CH$_{2}$CN* + O* -> CHCN* + OH* on W (110)
functional: optB88-vdW//rev-vdW-DF2
remark: not checked against measurements
ΔE$_{rxn}$ (species adsorbed separately): 1.11 eV

a-SiO$_{2}$ with an OH site density of 4.1 sites/nm², reaction [C2H3O2]* + HfCp(NMe2)3 → NMe2* + [C2H3O2]Hf(C5H5)(NMe2)2 (HfCp(NMe2)3 = (cyclopentadienyl)tris(dimethylamido)hafnium) at a full inhibitor layer of acetic acid (bound by AcOH + OH* → C2H3O2* + H2O; 3.4 per nm²), 1.45 nm² cell
functional: rev-vdW-DF2//r2SCAN+rVV10
remark: not checked against measurements; one patch of a glass that a learned potential made; the separated products may be too high; the slab has a lower form
ΔE, separated reactants → separated products: -0.39 eV

amorphous Si$_{3}$N$_{4}$ surface with 4.3 NH$_{2}$ nm⁻² and 4.3 NH nm⁻², reaction N-H* + Hf(MeCp)2Me(OMe) → N-Hf(MeCp)2Me* + MeOH (Hf(MeCp)2Me(OMe) = methoxo(methyl)bis(methylcyclopentadienyl)hafnium) at a full inhibitor layer of acetylacetone (enol) (bound by Hacac + NH2* → C5H7O2* + NH3; 3.4 per nm²), less one molecule per cell,, 1.16 nm² cell
functional: r2SCAN+rVV10
remark: not checked against measurements; a spectator ligand has slipped on or left its metal; its edge-sharing tetrahedra may be unusually reactive; one patch of a glass that a learned potential made; the slab has a lower form
energy change of reaction from isolated reactants to adsorbed products: 2.32 eV

*CO$_{2}$ → *CO + *O on Ru(0001) predosed with oxygen to 5.9 atoms nm⁻², 1.02 nm² cell
functional: rev-vdW-DF2
remark: not checked against measurements
ΔE$_{rxn}$ (species adsorbed separately): -0.77 eV